{"formula": "NbRh₃Al₂ intermetallic", "sg": "P3̄m1", "case": "(0001) facet", "xc": "the study of adsorption in HSE06 (starting from r²SCAN's structures)", "Ead of S using HSE06 [eV]": -0.945}
{"formula": "Cd4TeSe3", "sg": "Pmm2", "case": "C on Te's site", "xc": "the study of a defect (r²SCAN+rVV10, against HSE06's band edges)", "defect formation energy E_f (EF at midgap, most favorable chemical potentials) [eV]": 4.53}
{"formula": "rubidium zirconium selenide (Rb₄ZrSe₄)", "sg": "P4₂/nmc", "xc": "r²SCAN+rVV10", "atomic volume [Å³ per atom]": 37.9}
{"formula": "barium terbium silver sulfide (BaTbAgS₃)", "sg": "C2/m", "xc": "hybrid DFT (HSE06)", "remark": "4f levels left out", "calculated lowest direct bandgap [eV]": 1.92}
{"formula": "scandium gallium rhodium fluoride (Sc₈Ga₇RhF₄₈)", "sg": "R3̄", "case": "ISPIN = 1", "xc": "r²SCAN+U", "atomic volume [Å³ per atom]": 13.3}
{"formula": "scandium titanium nitride (Sc₃Ti₅N₈)", "sg": "R3̄m", "case": "neutral N vacancy (V_N), nitrogen chemical potential at its upper limit", "xc": "DFT (r2SCAN)", "energy of formation [eV]": 3.51}
{"formula": "Sc8OsCu2", "sg": "C2/m", "xc": "DFT (r2SCAN)", "energy cost of the most favourable interchange of two atoms of different species [eV]": 1.00}
{"formula": "HfSi26C27", "sg": "F-43m", "xc": "r²SCANh", "magnetic moment [Bohr magnetons per atom]": 0.00}
{"formula": "Nb3GaSi", "sg": "Cmmm", "case": "(131) surface", "xc": "DFT (r2SCAN)", "electron work function [eV]": 4.20}
{"formula": "strontium calcium lead oxide (Sr₂₄Ca₇PbO₃₂)", "sg": "R3m", "xc": "PBE0", "volumetric mass density [g/cm3]": 4.89, "energy above the lowest-energy combination of other phases [meV/atom]": 33}
{"formula": "cesium gadolinium silver telluride (CsGd₂Ag₃Te₅)", "sg": "Cmcm", "xc": "DFT (r2SCAN)", "magnetic moment [Bohr magnetons per atom]": 0.00}
{"formula": "Bi2Sn5S8", "sg": "P-3m1", "xc": "HSE06+D3", "magnetic moment [Bohr magnetons per atom]": 0.00}